When interstitial O in Lu2SiO5 (P21/c) is calculated with HSE06 hybrid DFT (remark: further charges may be stable), the transition level ε(2-/0) measured from the VBM is 2.53 eV and the transition level ε(2-/0) measured down from the CBM is 3.82 eV.
We ran r2SCAN+U on the (110) face of VB2O4 (C2/c) (terminated by O over B) and found that its filled surface-state level above E_v is 0.11 eV, its depth of empty surface states below the conduction band minimum is 0.93 eV and its isotropic surface stress f (tensile positive) is 0.7 N/m.
We ran r2SCAN meta-GGA on Sn at infinite dilution in Rh3Y7 (P6_3mc) (remark: it replaces Rh) and found that its solution energy at the solubility limit is 0.87 eV and its volume change ΔV is 15.0 Å³ per solute atom.
When the (110) face of Bi2PdCs2 (Cmcm) (terminated by Cs over Bi and Cs) is calculated with r2SCAN+rVV10, the out-of-plane displacement of outer cesium atoms (positive away from the slab centre) is -0.33 angstrom.
We ran r2SCAN+U on the (10-14) face of NiZnO2 (R-3m) (terminated by NiZnO2 over NiZnO2, from the bulk band edges) and found that its electron affinity χ is 2.8 eV.
When the (100) face of GaPd5As (P4/mmm) (terminated by a half layer of Pd2Ga over Pd3As) is calculated with r2SCAN meta-GGA, the out-of-plane displacement of outer palladium atoms (positive away from the slab centre) is -0.12 angstrom and the out-of-plane displacement of outer gallium atoms (positive away from the slab centre) is -0.28 angstrom.
When the (001) surface of NbCoAs (Pnma) (ending in Nb over As) is calculated with r2SCAN meta-GGA, the surface energy is 2.1 J m⁻².
We ran r2SCAN+rVV10 with HSE06 band edges on F on Se's site in CdZnSe2 (P-4m2) and found that its transition level ε(-/+) measured from the VBM is 1.39 eV and its transition level ε(-/+) measured down from the CBM is 0.46 eV.
We ran HSE06 on a learned potential's paths on O_i diffusion in pyrochlore-type lanthanum zirconate (ion charge: -2, path: the easiest) and found that its migration barrier is 2.57 eV.
When the S_P defect in PtSi3P2 (P1) (site 1a at 0.64 0.98 0.76, in the growth that favours it most) is calculated with r2SCAN with HSE06 band edges, the formation energy (E_F = E_g/2) is 0.64 eV.
We ran r2SCAN meta-GGA on the (100) face of β-SrGeP2O8 (terminated by O over O and P) and found that its out-of-plane displacement of outer oxygen atoms (positive away from the slab centre) is 0.19 angstrom.
When the Nb_Hf defect in HfAg2F6 (P-62m) is calculated with HSE06 hybrid DFT, the transition level ε(0/+) measured from the VBM is 3.09 eV and the transition level ε(0/+) measured down from the CBM is 1.47 eV.